Calculations on a Mg atom (in C5H5Mg; bonded to 5 C, and to 2 Ru and Al of the surface) of reacted MgCp2 (split into C5H5Mg (on Al and Ru) and C5H5 (on Ru)) on pristine RuAl(110) (surface coverage 1.00 nm⁻²) with r2SCAN+rVV10 (remark: other products may be lower) yield a length of the shortest magnesium–carbon bond of 2.33 Å, a longest Mg–C bond of 2.36 Å, a shortest adsorbate–surface Mg–Ru distance of 2.64 Å, a longest Mg–Ru bond length to the surface of 2.94 Å, a bond length between adsorbate Mg and surface Al of 2.96 Å and a height h above the top non-H atom of the adsorbate-free slab of 2.3 Å.